{"compound": "Ni7Ti", "space_group": "Fm-3m", "system": "vanadium substituting for Ti, 1 in 4", "method": "r2SCAN", "electronic DOS in a window of about ±0.4 eV centered on the Fermi energy [states/eV per atom]": 0.956, "spin polarization near the Fermi level [%]": -62.69, "net μ_spin per cell [μ_B]": 11.61, "highest spin moment of any atom [μ_B]": 0.972}
{"compound": "A15 chromium", "method": "PBEsol", "electronic DOS in a window of about ±0.4 eV centered on the Fermi energy [states/eV per atom]": 0.809}
{"compound": "AgSbH5F", "space_group": "I4mm", "method": "r2SCAN", "electronic DOS in a window of about ±0.4 eV centered on the Fermi energy [states/eV per atom]": 0.068}
{"compound": "rock-salt scandium monoselenide", "system": "Co substituting for Sc, 1 in 16", "method": "HSE06", "electronic DOS in a window of about ±0.4 eV centered on the Fermi energy [states/eV per atom]": 0.428}
{"compound": "Al6Co5Ir", "space_group": "C2/m", "system": "Cu substituting for Co (site 1 of 3), 1 in 15", "method": "r2SCAN", "electronic DOS in a window of about ±0.4 eV centered on the Fermi energy [states/eV per atom]": 0.443}
{"compound": "Y8Sb3PTe4", "space_group": "R-3m", "method": "PBEsol", "electronic DOS in a window of about ±0.4 eV centered on the Fermi energy [states/eV per atom]": 0.389}
{"compound": "Fe6CSi2", "space_group": "P-62m", "system": "As substituting for Si, 1 in 6", "method": "HSE12s", "remark": "doubtful: the cells may differ in a second way, such as a distortion that only some of them made, so their differences needn't come from the stated change", "electronic DOS in a window of about ±0.4 eV centered on the Fermi energy [states/eV per atom]": 0.278, "spin polarization near the Fermi level [%]": -9.06}
{"compound": "PdNb2Zr2", "space_group": "I4/mmm", "system": "neutral Zr-on-Pd antisite, 25-atom cell", "method": "rSCAN", "electronic DOS in a window of about ±0.4 eV centered on the Fermi energy [states/eV per atom]": 1.027}
{"compound": "AlZnAg2Te4", "space_group": "I-4", "system": "Sn substituting for Al, 1 in 4", "method": "HSE06", "electronic DOS in a window of about ±0.4 eV centered on the Fermi energy [states/eV per atom]": 0.426}
{"compound": "ScAsTe", "space_group": "P4/nmm", "method": "M06-SX", "electronic DOS in a window of about ±0.4 eV centered on the Fermi energy [states/eV per atom]": 0.212}
{"compound": "Y8GeAs4S3", "space_group": "R-3m", "method": "r2SCAN-L", "electronic DOS in a window of about ±0.4 eV centered on the Fermi energy [states/eV per atom]": 0.237}
{"compound": "Nb2AlC MAX phase", "space_group": "P63/mmc", "method": "HSE06", "electronic DOS in a window of about ±0.4 eV centered on the Fermi energy [states/eV per atom]": 0.288}